DFT results

tetragonal ordered CdSe$_{0.5}$S$_{0.5}$ in P-4m2, no. 115; DFT-HSE06; mean atomic volume 27.2 Å³/atom
hexagonal ZnSi$_{3}$ in P-6m2, no. 187; BEEF-vdW; mean atomic volume 14.8 Å³/atom
cubic IrPdCuAl in F-43m, no. 216, uniaxial strain ∥ [110]: -0.5%; DFT-PBEsol; mean atomic volume 13.2 Å³/atom
rhombohedral SnGeBi$_{2}$Te$_{5}$ in R3m, no. 160, uniaxial strain ∥ [1-100]: +0.8%; r2SCAN+rVV10; mean atomic volume 33.1 Å³/atom
rhombohedral Ta$_{4}$Mo in R-3m, no. 166, uniaxial strain ∥ [11-20]: +0.75%; DFT-PBEsol; mean atomic volume 17.1 Å³/atom
TaNb5Ru2 in I4/mmm; DFT-r2SCAN; mean atomic volume 16.9 Å³/atom
orthorhombic ordered Sn$_{0.375}$Si$_{0.125}$Ge$_{0.5}$ in Amm2, no. 38, (100)-plane biaxial strain: +0.5%; DFT-PBEsol; mean atomic volume 26.9 Å³/atom
monoclinic Hg$_{3}$ZnSeTe$_{3}$ in Pm, no. 6; HSE03; mean atomic volume 32.3 Å³/atom